Task: estimate the hybrid DFT (HSE06) result for a vacancy of S in free-standing monolayer MoSSe (Janus 2H) (remark: a charge is only barely stable).
Answer: equilibrium charge state at midgap 0.00 e, stable charge state, max. 1 e and lower limit of the stable charge-state range -1 e

Task: estimate the HISS result for near-interface trivalent germanium (two Ge back bonds, one O back bond), GeO2 on Ge(001) (0.9 Å into the Ge from interface 1, total charge +1, reaction: Ge-H + H in a bond of the channel → bare Ge + H2) (remark: one path at one site in one model; more than one step, with one saddle converged; not checked against measurements).
Answer: forward energy barrier 1.41 eV and activation energy of the reverse reaction 1.30 eV